At the PBE0@PBE level, the (010) surface of HfZrO4 in Pmmn (7.1 Å film) shows a theoretical electronic band gap of 6.15 eV.
At the PBE+D4 level, the (0 1 0) facet of Mg2ZnO3 in Immm (8.6-Å-thick slab) shows a CBM depth below vacuum of 2.65 eV.
According to r²SCAN, Bi2Sb2S3Te3 in Cm (remark: doubtful: the gap is so narrow that the bands may be inverted) has an effective mass of electrons of 0.17 m_0.
According to MACE-MPA-0 (machine-learned potential), Mg3ZnO4 in Cmmm has a ΔEf of -2.49 eV/atom.
At the GGA-PBE level, the (1 0 1) facet of CsFe2As2 in I4/mmm (3.6-Å-thick slab) shows a net magnetic moment μ of 0.87 Bohr magnetons per atom.
At the r²SCAN level, the neutral O self-interstitial in spinel nickel chromite in Fd-3m (28-atom cell, chemical potentials of the pure elements) (remark: doubtful: the cells may differ in a second way, such as a distortion that only some of them made, so their differences needn't come from the stated change) shows a defect formation enthalpy ΔHf of -0.08 eV.
At the GGA-PBE level, ordered Ga0.75Al0.25N in C2/m shows a unit cell dimension a of 9.899 Å, a lattice parameter b of 2.984 Å and a c-axis lattice parameter of 5.172 Å.
At the EAM (force field) level, the (11-20) facet of PdAu in R-3m (9.8-Å-thick slab) shows a surface formation energy of 1.43 J m-2.